{"formula": "NiRuTe4", "sg": "P21/c", "xc": "r²SCAN", "states at the Fermi level [per eV per atom]": 0.088}
{"formula": "B3 Cu1 Ir4", "sg": "Pmmm", "xc": "r²SCAN", "bulk modulus [GPa]": 282}
{"formula": "Ba3 Nb2 O9 Sr1", "sg": "P6_3/m", "xc": "r²SCAN", "gap slope with pressure [meV/GPa]": -5.4, "computed gap slope with log volume [eV]": 0.47, "computed least direct gap slope with log volume [eV]": 0.19, "hydrostatic bulk modulus [GPa]": 87.2}
{"formula": "Al5 Mg1 Pt2", "sg": "Immm", "xc": "r²SCAN", "interband ε2 (0.5 eV)": 44, "interband ε2 (0.75 eV)": 35, "interband ε2 (1 eV)": 35, "interband ε2 (1.25 eV)": 36, "interband ε2 (1.5 eV)": 29, "interband ε2 (2 eV)": 20}